{"formula": "diffusion of the pair of substitutional S and a vacancy on Si sites along the (112)[1-10] symmetric tilt grain boundary in C11b WSi2", "xc": "r2SCAN meta-GGA", "remark": "not checked against measurements", "segregation energy from the same defect in bulk WSi2 (negative if bound) [eV]": -2.22}